ordered Mg$_{0.5}$Zn$_{0.5}$S(100) (space group Pnma, no. 62), film thickness 9.4 Å
functional: r²SCAN
ionisation energy: 5.89 eV

Li2CaBr4 (space group C2/m), (110) surface, 8.1 Å film
functional: r²SCAN
ionisation energy: 7.31 eV

diphosphorus trisulfide (P$_{2}$S$_{3}$) (space group Pmn2$_{1}$, no. 31), 2D form, 4-layer-thick film
functional: rVV10
ionisation energy: 6.13 eV

ordered Mg$_{0.5}$Cd$_{0.5}$S$_{0.75}$Se$_{0.25}$(010) (space group Cm, no. 8), film thickness 10.3 Å
functional: HSE
ionisation energy: 6.64 eV

Ca$_{2}$AlBiO$_{6}$(010) (space group P2$_{1}$/c, no. 14), film thickness 11.1 Å
functional: HSE
ionisation energy: 6.81 eV

ecandrewsite (zinc metatitanate), (10$\bar{1}$1)-oriented surface, film thickness 16.7 Å
functional: r²SCAN
ionisation energy: 6.95 eV

VPt$_{3}$S$_{2}$Se$_{6}$, Rh atom occupying a Pt lattice site ($\mathrm{Rh_{Pt}}$) (site 3 of 3) in a sheet, doped with 16.7% rhodium
functional: r2SCAN+rVV10
ionisation energy: 5.72 eV

Al$_{2}$BP$_{3}$(100) (space group Imm2, no. 44), film thickness 5.4 Å
functional: GGA-PBEsol
ionisation energy: 5.45 eV

Al$_{3}$PAs$_{2}$(010) (space group Cmc2$_{1}$, no. 36), film thickness 10.3 Å
functional: TASK
ionisation energy: 5.80 eV

KHg2AlS4 (space group I222), (100) surface, 12.8 Å film
functional: HSEsol+SOC
ionisation energy: 6.67 eV

Hf4S7Se (space group Cm), sheet, 2 layers
functional: r2SCAN+D3(BJ)
ionisation energy: 6.47 eV

BeCdZnTe$_{3}$(11$\bar{2}$0) (space group P3m1, no. 156), film thickness 6.4 Å
functional: HSE
ionisation energy: 5.83 eV

Ca$_{2}$PbSnO$_{6}$, (010)-oriented slab, roughly 12 angstroms thick, using the ordered phase's crystallographic axes, outermost oxygen atoms replaced by selenium
functional: vdW-DF2
ionisation energy: 6.47 eV

SrCdAsI (space group R-3m), sheet, 2 layers
functional: r²SCAN
ionisation energy: 5.70 eV

diindium sulfide (In$_{2}$S) (space group P31m, no. 157), (10$\bar{1}$0)-oriented surface, film thickness 22.8 Å
functional: BEEF-vdW
ionisation energy: 3.74 eV

CaSn$_{2}$Te$_{3}$(10$\bar{1}$0) (space group P$\bar{3}$m1, no. 164), film thickness 3.9 Å
functional: r²SCAN
ionisation energy: 4.84 eV

ordered Hg$_{0.25}$Zn$_{0.75}$Se(11$\bar{2}$0) (space group P3m1, no. 156), film thickness 6.1 Å
functional: HISS
ionisation energy: 6.63 eV

Bi$_{2}$OSF$_{2}$(110) (space group Pmc2$_{1}$, no. 26), film thickness 6.9 Å
functional: LDA
ionisation energy: 6.76 eV

CsCaInBr$_{6}$(11$\bar{2}$0) (space group P312, no. 149), film thickness 7.2 Å
functional: HSE
ionisation energy: 7.59 eV

ordered Mg$_{0.5}$Zn$_{0.5}$O(100) (space group Pna2$_{1}$, no. 33), film thickness 14.1 Å
functional: HSE
ionisation energy: 6.56 eV

ordered WSe$_{1.5}$Te$_{0.5}$ (space group P2/m, no. 10), 2D form, 2-layer-thick film
functional: sX-LDA
ionisation energy: 4.99 eV

scheelite lutetium orthoniobate(001) (space group I4$_{1}$/a, no. 88), film thickness 5.4 Å
functional: MS1
ionisation energy: 7.48 eV

La$_{2}$STe$_{2}$(010) (space group Cmc2$_{1}$, no. 36), film thickness 8.8 Å
functional: vdW-DF3-opt1
ionisation energy: 4.26 eV

Cd$_{3}$S$_{2}$Te(010) (space group Imm2, no. 44), film thickness 12.8 Å
functional: r²SCAN
ionisation energy: 5.50 eV

BaSrNCl(11$\bar{2}$0) (space group R3m, no. 160), film thickness 15.7 Å
functional: r2SCAN+D4+SOC
ionisation energy: 2.36 eV

Ga2AlB2As5 (space group Cm), (010) surface, 7.4 Å film
functional: r²SCAN
ionisation energy: 5.35 eV

scandium(III) iodide (ScI$_{3}$), 2D form
functional: N12-SX
ionisation energy: 6.74 eV

ordered PbS$_{0.2}$Se$_{0.4}$Te$_{0.4}$(010) (space group C2/m, no. 12), film thickness 6.6 Å
functional: HSE
ionisation energy: 4.49 eV

ScGaO$_{3}$(10$\bar{1}$0) (space group P6$_{3}$/mmc, no. 194), film thickness 11.4 Å
functional: r2SCAN+rVV10
ionisation energy: 5.10 eV

SrMgGe(001) (space group Pnma, no. 62), film thickness 12.7 Å
functional: HISS
ionisation energy: 2.39 eV

Pb$_{3}$Sn$_{2}$S$_{2}$Te$_{3}$(010) (space group Cm, no. 8), film thickness 6.5 Å
functional: HSE
ionisation energy: 4.57 eV

ordered CuTe$_{0.5}$Se$_{1.5}$(010) (space group Cc, no. 9), film thickness 11.4 Å
functional: GGA-PBEsol
ionisation energy: 4.71 eV